Formula  Case  Theory  Remark  Result
In-Ga-Zn oxide (amorphous, 5:1:3 metal atomic ratio)  In atom (bonded to 5 O; to 6 O without the defect; 2.72 Å from the defect) at interstitial H (charge -1; as a hydroxyl; nearest metals Zn at 2.4 Å, In at 2.6 Å, In at 2.7 Å, In at 2.7 Å and In at 2.8 Å)  r2SCAN  such values missed their lab check, which had only other elements; a learned potential made the glass; it may ionize in a larger cell; metals trap two of the electrons, and in HSE06 such forms are almost never as stable as charge +1  ¹¹⁵In NMR quadrupolar coupling parameter C_Q -171 MHz; EFG asymmetry parameter η 0.12
amorphous In-Ga-Zn oxide (In:Ga:Zn = 3:1:2)  In atom (bonded to 6 O at 2.07 to 2.24 Å), defect-free, quenched sample 3  r2SCAN with semicore states  such values missed their lab check, which had only other elements; a learned potential made the glass  ¹¹⁵In NMR quadrupolar coupling parameter C_Q -176 MHz